[PBE+U] NaCrO2 (C2/m), (001) in-plane biaxial strain of +3%, no out-of-plane cell relaxation: magnetization M = 0.00 μ_B/atom
[LDA] NiO (P4/nmm), using the SnO cell parameters: magnetization M = 0.53 μ_B/atom
[optB88-vdW] VPtS4 (C2/m), on the lattice of VPtSe4: magnetization M = 0.19 μ_B/atom
[PBE+U] olivine-type LiMnAsO4: magnetization M = 0.00 μ_B/atom
[PBEsol] TiNbCo4 (Pmma) (remark: doubtful): magnetization M = 0.23 μ_B/atom
[PBE] Ca2FePtAs2 (Pmc21): magnetization M = 0.00 μ_B/atom
[PW91] CoCuAl (F-43m), ε_biax = +0.5% in the (111) plane: magnetization M = 0.28 μ_B/atom
[PBEsol] Ru2Rh3Co3 (P3m1): magnetization M = 0.74 μ_B/atom
[r2SCAN] WVMo2O8 (Pmmm): magnetization M = 0.23 μ_B/atom
[PBE] γ′-Fe4C, ferromagnetic (111) sheets with alternating magnetization: magnetization M = 0.00 μ_B/atom
[PBEsol] MnRuCo2Pb2 (P-3m1): magnetization M = 0.92 μ_B/atom
[r2SCAN] Mn2HgGe (Pmmm): magnetization M = 1.79 μ_B/atom